A neutral Hf vacancy (V_Hf) in HZO (P2_1/m) (24-atom supercell) was studied in PBE, where its mean radial shift ⟨Δr⟩ of the defect's first neighbours (negative if inward) equals 0.117 Å and its max. displacement of host atoms equals 0.213 Å.